Simulation summary

M'-LuTaO₄, O vacancy (VO), site 4g at 0.27 0.43 -0.0 | DD-RSH-CAM (remark: further charges may be stable) | charge-state transition level (0/2+) referenced to the VBM 4.56 eV | charge-state transition level (0/2+) under the CBM 2.40 eV | charge-state transition level (−/0) referenced to the VBM 5.80 eV | charge-state transition level (−/0) under the CBM 1.15 eV | charge-state transition level (2−/−) referenced to the VBM 6.09 eV | charge-state transition level (2−/−) under the CBM 0.86 eV
hafnium zirconium oxide HfZrO₄ (#7), Al–La defect pair (AlZr–LaHf), an ordered alloy | r2SCAN meta-GGA (remark: the host may rearrange around Al_Zr–La_Hf(0)) | charge-state transition level (2−/0) referenced to the VBM 0.70 eV